Computed values

| Crystal | System | Theory | Remark | Result |
|---|---|---|---|---|
| one HCl molecule on free-standing graphene with a six-atom pore (one ring) | - | r2SCAN+rVV10 | r2SCAN+rVV10 missed its lab check on the few such cases measured; one such state, which may not be the lowest | energy relative to the free gas, dissociated and chemisorbed -4.17 eV |
| one Xe atom on free-standing monolayer h-BN with a 16-atom hole (four rings, fused as in pyrene) whose 10 rim atoms each carry one H | the relaxed defect's two sides differ, and one is called the upper | r2SCAN+rVV10 | r2SCAN+rVV10 missed its lab check on the few such cases measured; only a gas that has settled in a well meets a barrier | permeation transition-state energy relative to the gas phase -0.136 eV |